Task: estimate the r2SCAN + T-matrix and Boltzmann transport result for P on N's site in beta-Si3N4 in P63/m (6h N site, charge -2, P relaxed off the site, no free-carrier scattering, averaged over directions) (remark: this method missed its lab check on dopants that give free carriers; the defect's scattering is probably a little low; this method makes the pure crystal's conductivity far too high).
Answer: phonon thermal conductivity at 300 K and a defect density of 1 × 10¹⁷ cm⁻³ 204 W/m·K, phononic thermal conductivity at 300 K with 1 × 10¹⁸ defects per cubic centimeter 198 W/m·K, κ_lat(300 K) at a defect concentration of 1×10¹⁹ cm⁻³ 161 W/m·K, κL at 300 K with 1 × 10²⁰ defects/cm³ 81.1 W/m·K and lattice part of the thermal conductivity at 300 K with 1 × 10²¹ defects per cm³ 33.5 W/m·K

Q: What does PBEsol (partly with r2SCAN force constants) + T-matrix and Boltzmann transport give for Ba_C in 4H-silicon carbide (4H polytype, hexagonal (h) C site, charge +2, 2 unpaired electrons, no free-carrier scattering, 1e20 defects/cm³, averaged over directions) (remark: the same calculation in r2SCAN missed its lab check on dopants that give free carriers; the defect's scattering is probably a little low; leaves out scattering by the defect's spin or reorientation; from a small supercell, whose images affect the defect strongly; sensitive to a small gap between the defect's levels)?
A: The lattice thermal conductivity at 300 K with defect scattering from force-constant changes only is 151 W/m·K.

Q: What does HSE06 (partly with r2SCAN force constants) + T-matrix and Boltzmann transport give for Na_i in c-indium oxide (charge +1, no free-carrier scattering, 1e20 defects/cm³) (remark: the same calculation in r2SCAN missed its lab check on dopants that give free carriers; the defect's scattering is probably a little low)?
A: The κ_lat at 300 K with boundary scattering (L = 20 nm) is 3.49 W/m·K, the κ_lat at 300 K with boundary scattering (L = 100 nm) is 5.65 W/m·K and the κ_lat at 300 K with boundary scattering (L = 1000 nm) is 9.37 W/m·K.